DFT results

Task: estimate the r2SCAN result for an O atom (bonded to 3 Ga; 3.52 Å from the defect) at an O vacancy holding one H (charge +1; as H on metal; the missing O was bonded to 1 In and 3 Ga; nearest metals Ga at 1.9 Å, Ga at 1.9 Å, Ga at 2.2 Å, In at 2.3 Å and Ga at 3.4 Å) in amorphous InGaO_x (In/Ga = 1/2) (remark: not checked against measurements; a learned potential made the glass; without the cell's charged background, about 0.2 eV higher per unit of positive charge; with the core hole its sign may differ).
Answer: initial-state O 1s core-level shift (CLS) from the mean O binding energy in the defect-free film -0.03 eV and initial-state ΔBE(O 1s) vs. the same atom without the defect 0.04 eV

Q: What does r2SCAN give for an O atom (bonded to 2 In and 1 Ga; 3.89 Å from the defect) at interstitial H (charge -1; as a hydroxyl; nearest metals Ga at 2.3 Å, Ga at 2.4 Å, In at 2.7 Å, In at 2.8 Å and In at 3.0 Å) in amorphous InGaZnO_x (In/Ga/Zn molar ratio 2/3/1) (remark: not checked against measurements; a learned potential made the glass; metals trap two of the electrons, and in HSE06 such forms are almost never as stable as charge +1; includes a lasting rearrangement of the glass; without the cell's charged background, about 0.2 eV higher per unit of positive charge; with the core hole its sign may differ)?
A: The initial-state O 1s core-level shift (CLS) from the mean O binding energy in the defect-free film is -0.28 eV and the initial-state ΔBE(O 1s) vs. the same atom without the defect is 0.19 eV.

Q: What does r2SCAN give for an O atom (bonded to 3 In; 3.38 Å from the defect) at interstitial H (charge -1; as a hydroxyl; nearest metals In at 2.1 Å, In at 2.4 Å, In at 2.4 Å, In at 2.7 Å and In at 2.8 Å) in amorphous In-Ga oxide (In:Ga = 2:1) (remark: not checked against measurements; a learned potential made the glass; the structure isn't a minimum in HSE06; it may ionize in a larger cell; metals trap two of the electrons, and in HSE06 such forms are almost never as stable as charge +1; without the cell's charged background, about 0.2 eV higher per unit of positive charge; with the core hole its sign may differ)?
A: The initial-state O 1s core-level shift (CLS) from the mean O binding energy in the defect-free film is -0.74 eV and the initial-state ΔBE(O 1s) vs. the same atom without the defect is -0.05 eV.

Q: What does r2SCAN give for an O atom (bonded to 4 In; 3.09 Å from the defect) at interstitial H (charge -1; as a hydroxyl; nearest metals In at 2.5 Å, In at 2.6 Å, In at 2.6 Å, In at 2.8 Å and In at 2.9 Å) in amorphous InZnO_x (In/Zn = 5/1) (remark: not checked against measurements; a learned potential made the glass; it may ionize in a larger cell; metals trap two of the electrons, and in HSE06 such forms are almost never as stable as charge +1; without the cell's charged background, about 0.2 eV higher per unit of positive charge; with the core hole its sign may differ)?
A: The initial-state O 1s core-level shift (CLS) from the mean O binding energy in the defect-free film is -0.03 eV and the initial-state ΔBE(O 1s) vs. the same atom without the defect is -0.06 eV.